First-principles data

| formula | case | method | remark | result |
|---|---|---|---|---|
| α-cristobalite SiO2(101) with 4.9 Q³ silanols/nm² | C atom (in a molecule with no bond to the surface; bonded to 3 H and C; one of 4 alike) of intact adsorbed Pd(acac)2, surface concentration Γ = 0.61 nm⁻² | PBEsol ΔSCF on r²SCAN+rVV10 geometries | not checked against measurements | core-level C 1s binding-energy shift (relative to C bonded to 3 H and C in gaseous Pd(acac)2) 0.12 eV |
| hydroxylated α-Al2O3(0001), with 15.3 bridging OH per nm² | C atom (in C3H8AlO2; bonded to 3 H and C; one of 2 alike) of the adsorbed product of the step O-AlMe(OiPr)* + H2O → O-Al(OH)(OiPr)* + CH4 (earlier: AlMe2(OiPr) monomer binds at O-H and loses Me as CH4), coverage 0.73 per nm² | r²SCAN ΔSCF on r²SCAN+rVV10 geometries | not checked against measurements; the product may have lower forms | core-level C 1s binding-energy shift (relative to C bonded to 3 H and C in gaseous AlMe2(OiPr)) -1.67 eV; initial-state part of the C 1s shift (relative to C bonded to 3 H and C in gaseous AlMe2(OiPr)) -0.80 eV |
| hydroxylated monoclinic HfO2(-111), with 2.3 terminal OH, 2.3 bridging OH and 2.3 H2O per nm² | C atom (in C12H33HfN4; bonded to 3 H and N; C-N 1.46 Å; one of 3 alike) of reacted Hf(NEtMe)4 (turned into C12H33HfN4 (with H from the slab, on Hf and O)), coverage 0.76 per nm² | r²SCAN ΔSCF on r²SCAN+rVV10 geometries | not checked against measurements; other products may be lower | core-level C 1s binding-energy shift (relative to C bonded to 3 H and N in gaseous Hf(NEtMe)4, a mean over 4 such atoms) -0.61 eV; initial-state part of the C 1s shift (relative to C bonded to 3 H and N in gaseous Hf(NEtMe)4, a mean over 4 such atoms) 0.24 eV; final-state (screening) part of the C 1s shift (relative to C bonded to 3 H and N in gaseous Hf(NEtMe)4, a mean over 4 such atoms) -0.85 eV |
| Si(100)-(2×1), with one F on each dimer atom | C atom (in C5H2F6O2; bonded to H and 2 C) of reacted hexafluoroacetylacetone (enol) (inserted into a surface Si-Si bond), coverage 0.85 per nm² | PBEsol ΔSCF on r²SCAN+rVV10 geometries | not checked against measurements; other products may be lower | core-level C 1s binding-energy shift (relative to C bonded to H and 2 C in gaseous Hhfac) -1.42 eV |